At the PBE level, MgZn3O4 (Pm-3m) shows a ΔE<sub>f</sub> of -1.8 eV per atom.
At the PBE+U level, Ag3NiB3O7 (P-1) shows a ΔE<sub>f</sub> of -1.8 eV per atom.
According to PBE, Ge<sub>3</sub>P<sub>4</sub> (No. 176) (remark: doubtful) has a ΔE<sub>f</sub> of 0.2 eV per atom.
At the SevenNet-0 (machine-learned potential) level, Ga<sub>8</sub>N<sub>5</sub>P<sub>3</sub> (No. 156) (remark: doubtful: it includes the strain energy of another functional's geometry) shows a ΔE<sub>f</sub> of 0.0 eV per atom.
At the PBE level, Al<sub>2</sub>NP (No. 156) shows a ΔE<sub>f</sub> of -0.7 eV per atom.
According to PET-MAD-S 1.6+D3(BJ) (machine-learned potential), ScSb<sub>3</sub>Se<sub>2</sub>Te<sub>4</sub> (No. 6) has a ΔE<sub>f</sub> of -0.6 eV per atom.
According to PBE+D3(BJ), RbHg<sub>4</sub>As<sub>3</sub> (No. 123) (remark: doubtful: it includes the strain energy of another functional's geometry) has a ΔE<sub>f</sub> of 0.0 eV per atom.
At the WC level, Ag<sub>5</sub>CuSn<sub>2</sub> (No. 25) (remark: doubtful: it includes the strain energy of another functional's geometry) shows a ΔE<sub>f</sub> of 0.0 eV per atom.
According to LDA, YGe<sub>2</sub>TaO<sub>6</sub> (No. 225) has a ΔE<sub>f</sub> of -2.2 eV per atom.
According to optB88-vdW, TiMo<sub>3</sub>Se<sub>8</sub> (No. 187) has a ΔE<sub>f</sub> of -0.7 eV per atom.
At the r2SCAN level, Sc<sub>4</sub>Ga<sub>3</sub>N<sub>7</sub> (No. 12) shows a ΔE<sub>f</sub> of -1.3 eV per atom.
At the AM05 level, Ir4GeSi (P-6m2) (remark: doubtful: it includes the strain energy of another functional's geometry) shows a ΔE<sub>f</sub> of -0.2 eV per atom.
According to PBEsol, Cu3In2AlO6 (C2/m) has a ΔE<sub>f</sub> of -1.4 eV per atom.
According to r2SCAN, ScLuO<sub>3</sub> (No. 156) (remark: doubtful: it includes the strain energy of another functional's geometry) has a ΔE<sub>f</sub> of -3.7 eV per atom.
According to PBE, HfZr<sub>3</sub>S<sub>4</sub>O<sub>4</sub> (No. 65) has a ΔE<sub>f</sub> of -2.3 eV per atom.
According to PBE, Al<sub>4</sub>PN<sub>3</sub> (No. 215) has a ΔE<sub>f</sub> of -1.0 eV per atom.